Computed values

| Compound | Symmetry | System | Functional | Remark | Result | measured |
|---|---|---|---|---|---|---|
| ZrNbRe2 | P4/mmm | +1.12% shear strain between [100] and [001] | DFT-HSE06 | - | near-Fermi-level density of states (DOS, window half-width ≈ 0.2 eV) 0.478 states/eV per atom; average v_F 6.209 10⁵ m/s; strain energy 0.591 meV/atom; shear stress component 0.990 GPa | - |
| Au2Nb | P6/mmm, hexagonal | at a pressure of 8 GPa | DFT-PBEsol | - | near-Fermi-level density of states (DOS, window half-width ≈ 0.2 eV) 0.302 states/eV per atom; average v_F 6.503 10⁵ m/s | - |
| Sn2Y3Zr | P-4m2, tetragonal | lattice parameters set to Sc3ZrSn2 values | DFT-HSE06 | - | near-Fermi-level density of states (DOS, window half-width ≈ 0.2 eV) 0.648 states/eV per atom | - |
| BaPt2Au4 | I4/mmm | - | HSE03 | - | near-Fermi-level density of states (DOS, window half-width ≈ 0.2 eV) 0.341 states/eV per atom | - |
| Hf4RhZn | P4/mmm, tetragonal | (001) biaxial strain, ε = +2% | DFT-r2SCAN | - | near-Fermi-level density of states (DOS, window half-width ≈ 0.2 eV) 0.566 states/eV per atom; strain energy 9.248 meV/atom; average in-plane normal stress (+ tensile, − compressive) 3.857 GPa | - |
| LaP2Pt2Sr | P-3m1, trigonal | - | DFT-r2SCAN | - | near-Fermi-level density of states (DOS, window half-width ≈ 0.2 eV) 0.195 states/eV per atom | - |
| antiperovskite InNSc3 | Pm-3m, cubic | uniaxial strain ε = -2% along [111] | DFT-HSE06 | - | near-Fermi-level density of states (DOS, window half-width ≈ 0.2 eV) 0.395 states/eV per atom; strain energy 5.091 meV/atom; uniaxial tensile stress (negative in compression) -4.694 GPa | - |
| Mo2NbRu | P4/mmm, tetragonal | - | DFT (LDA) | - | near-Fermi-level density of states (DOS, window half-width ≈ 0.2 eV) 1.047 states/eV per atom; average v_F 3.897 10⁵ m/s | - |
| Al2MgZn4 | C2/m, monoclinic | - | DFT-HSE06 | doubtful | near-Fermi-level density of states (DOS, window half-width ≈ 0.2 eV) 0.280 states/eV per atom | - |
| GeNi2 | P63/mmc, hexagonal | - | MS-PBEl | - | near-Fermi-level density of states (DOS, window half-width ≈ 0.2 eV) 0.596 states/eV per atom | - |
| Au2InNi | I-4m2, tetragonal | - | DFT-r2SCAN | - | near-Fermi-level density of states (DOS, window half-width ≈ 0.2 eV) 0.449 states/eV per atom; average v_F 7.051 10⁵ m/s; orientationally averaged unscreened plasma frequency 6.408 eV; Drude ħω_p (ab-plane component) 5.693 eV; free-carrier plasma energy in the c direction 7.639 eV; direction-averaged resistivity scaling figure of merit (ρ_0λ) 9.930 10⁻¹⁶ Ω m² | - |
| SnWS2Te2 | P3m1 | - | vdW-DF2 | doubtful | near-Fermi-level density of states (DOS, window half-width ≈ 0.2 eV) 0.439 states/eV per atom | - |
| B2 MnPd | - | applied [110]–[001] shear of +1.8% | DFT-r2SCAN | not the ground state | near-Fermi-level density of states (DOS, window half-width ≈ 0.2 eV) 0.508 states/eV per atom; electron spin polarization in an energy window around E_F -46.01 %; maximum site-projected spin moment 4.232 μB; strain energy 1.228 meV/atom; shear stress component 1.438 GPa | unstrained MnPd (P4/mmm): ordered moment = 4.4 μB (for Mn, neutron diffraction) |
| AlCaLu2O | P4/mmm, tetragonal | - | AM05 | - | near-Fermi-level density of states (DOS, window half-width ≈ 0.2 eV) 0.426 states/eV per atom | - |
| TiW3 | Pmm2, orthorhombic | - | GAM | doubtful | near-Fermi-level density of states (DOS, window half-width ≈ 0.2 eV) 0.906 states/eV per atom | - |
| CsF2O2 | C2/m, monoclinic | - | DFT-HSE06 | doubtful: it relaxed to a cell whose proportions differ from the given one's by over 8% | near-Fermi-level density of states (DOS, window half-width ≈ 0.2 eV) 0.773 states/eV per atom | - |